DFT results

transition-state theory on rev-vdW-DF2//r2SCAN+rVV10 run on a-SiO2 (4.1 OH/nm²), reaction [C5H13O2Si]* + Mo(CO)6 → [C5H13O2Si]Mo(CO)5* + CO at a full inhibitor layer of trimethoxy(propyl)silane (bound by Si(nPr)(OMe)3 + H* → SiC5H13O2* + CH4O; 2.8 per nm²), at a gas pressure of 10 Pa, in a 1.45 nm² simulation cell (remark: not checked against measurements; one patch of a glass that a learned potential made; the slab has a lower form; with estimated vibrations) finished: log10 of net reaction events per site per second at 150 °C, disregarding competing reactions = -16.4, log10 of net reaction events per site per second at 250 °C, disregarding competing reactions = -13.3, log10 of net reaction events per site per second at 350 °C, disregarding competing reactions = -11.2